Computed values

Crystal, Space group, Case, Theory, Remark, Smallest-magnitude principal value of the ⁹¹Zr hyperfine tensor [MHz], Intermediate-magnitude principal value of the ⁹¹Zr hyperfine tensor [MHz], ⁹¹Zr principal hyperfine coupling constant of largest magnitude [MHz]
monoclinic ZrO2, P21/c, "Nb on Zr's site, charge 0, spin 1/2, about C1 symmetry, nucleus: Zr with 7 O at 2.04 to 2.28 Å, 3.32 Å from the atom with the most spin", DFT-HSE06, hardly checked against measurements for such a metal; the isotropic part is numerically unsure by about 3 MHz; the isotropic part lacks core polarization, -3.42, -3.77, -4.82